Calculated properties

As2CaO6 in P-31m | r2SCAN+rVV10 | electron band mass 0.49 m0